derived from HSE06, and from the study of doping limits (r2SCAN+rVV10, against HSE06's band edges) gives AgCuHgSnTe4 (space group I-4) a width of the Fermi-level window between the doping limits of 0.35 eV.
derived from HSE06, and from the study of doping limits (r2SCAN, against HSE06's band edges) predicts that Zn2SnGeN4 (space group I-4) has a width of the Fermi-level window between the doping limits of 1.62 eV.
derived from HSE06, and from the study of doping limits (r2SCAN, against HSE06's band edges) predicts that Ca3Ga2N4 (calcium gallium nitride) (space group C2/c) has a width of the Fermi-level window between the doping limits of 2.05 eV.
derived from HSE06, and from the study of doping limits (r2SCAN+rVV10, against HSE06's band edges) gives AgHg2InTe4 (space group I-42m) a width of the Fermi-level window between the doping limits of 0.45 eV.
derived from HSE06, and from the study of doping limits (r2SCAN, against HSE06's band edges) predicts that ilmenite CdSnO3 (space group R-3) has a width of the Fermi-level window between the doping limits of 2.51 eV.
derived from HSE06, and from the study of doping limits (r2SCAN, against HSE06's band edges) gives hexagonal cadmium telluride a width of the Fermi-level window between the doping limits of 2.32 eV.
derived from HSE06, and from the study of doping limits (r2SCAN, against HSE06's band edges) gives anatase titanium dioxide (space group I4_1/amd) a width of the Fermi-level window between the doping limits of 2.91 eV.
derived from HSE06, and from the study of doping limits (r2SCAN+rVV10, against HSE06's band edges) predicts that Cd3BeS4 (cadmium beryllium sulfide) (space group I-42m) has a width of the Fermi-level window between the doping limits of 3.03 eV.
derived from HSE06, and from the study of doping limits (r2SCAN, against HSE06's band edges) predicts that rock-salt BaTe (space group Fm-3m) has a width of the Fermi-level window between the doping limits of 4.05 eV.
derived from HSE06, and from the study of doping limits (r2SCAN+rVV10, against HSE06's band edges) predicts that In6Se7 (space group P21/m) has a width of the Fermi-level window between the doping limits of 0.17 eV.
derived from HSE06, and from the study of doping limits (r2SCAN+rVV10, against HSE06's band edges) gives Cu2CdSiTeSe3 (space group Cm) a width of the Fermi-level window between the doping limits of 0.71 eV.
derived from HSE06, and from the study of doping limits (r2SCAN, against HSE06's band edges) predicts that wurtzite zinc oxide has a width of the Fermi-level window between the doping limits of 4.35 eV.
derived from HSE06, and from the study of doping limits (r2SCAN, against HSE06's band edges) predicts that AuScO2 (gold scandium oxide) (space group P6_3/mmc) has a width of the Fermi-level window between the doping limits of 2.46 eV.
derived from HSE06, and from the study of doping limits (r2SCAN+rVV10, against HSE06's band edges) predicts that SbAsSe3 (space group Pnma) has a width of the Fermi-level window between the doping limits of 0.73 eV.
derived from HSE06, and from the study of doping limits (r2SCAN+rVV10, against HSE06's band edges) gives Mg4Se3S (space group R3m) a width of the Fermi-level window between the doping limits of 3.99 eV.
derived from HSE06, and from the study of doping limits (r2SCAN+rVV10, against HSE06's band edges) gives Cu2ZnGeTe2S2 (space group C2) a width of the Fermi-level window between the doping limits of 0.45 eV.
derived from HSE06, and from the study of doping limits (r2SCAN, against HSE06's band edges) gives CaHfN2 (calcium hafnium nitride) (space group R-3m) a width of the Fermi-level window between the doping limits of 2.37 eV.
derived from HSE06, and from the study of doping limits (r2SCAN+rVV10, against HSE06's band edges) predicts that KMgP (potassium magnesium phosphide) (space group P4/nmm) has a width of the Fermi-level window between the doping limits of 2.92 eV.
derived from HSE06, and from the study of doping limits (r2SCAN, against HSE06's band edges) predicts that chalcopyrite copper aluminum disulfide has a width of the Fermi-level window between the doping limits of 1.97 eV.
derived from HSE06, and from the study of doping limits (r2SCAN+rVV10, against HSE06's band edges) predicts that MgCd2Te3 (magnesium cadmium telluride) (space group Cc) has a width of the Fermi-level window between the doping limits of 2.09 eV.
derived from HSE06, and from the study of doping limits (r2SCAN+rVV10, against HSE06's band edges) predicts that strontium orthoborate (space group R-3c) has a width of the Fermi-level window between the doping limits of 5.21 eV.
derived from HSE06, and from the study of doping limits (r2SCAN+rVV10, against HSE06's band edges) gives gallium(III) telluride (space group Cc) a width of the Fermi-level window between the doping limits of 1.39 eV.
derived from HSE06, and from the study of doping limits (r2SCAN, against HSE06's band edges) gives CuHg2GaTe4 (copper mercury gallium telluride) (space group I-4) a width of the Fermi-level window between the doping limits of 0.66 eV.
derived from HSE06, and from the study of doping limits (r2SCAN+rVV10, against HSE06's band edges) gives defect chalcopyrite cadmium gallium telluride a width of the Fermi-level window between the doping limits of 1.06 eV.